DFT results

r2SCAN, against HSE06's band edges predicts that a P-on-S substitution in ZnAl2S4 (zinc thioaluminate) (Fd-3m) has a dopant's acceptor transition level relative to the VBM of 1.33 eV and a distance of the deepest charge transition level from the closer band edge of 1.33 eV.
r2SCAN+rVV10, against HSE06's band edges predicts that a Te-on-I substitution in CsI5Sn2 (I4/mcm) has a dopant's acceptor transition level relative to the VBM of 0.87 eV and a distance of the deepest charge transition level from the closer band edge of 0.87 eV.
r2SCAN+rVV10, against HSE06's band edges gives a S-on-Cl substitution in KGeCl3 (potassium germanium trichloride) (Pna21) a dopant's acceptor transition level relative to the VBM of 0.89 eV and a distance of the deepest charge transition level from the closer band edge of 0.89 eV.
r2SCAN+rVV10, against HSE06's band edges gives a Te-on-I substitution in I6SnTh (P-31c) a dopant's acceptor transition level relative to the VBM of 0.71 eV and a distance of the deepest charge transition level from the closer band edge of 0.71 eV.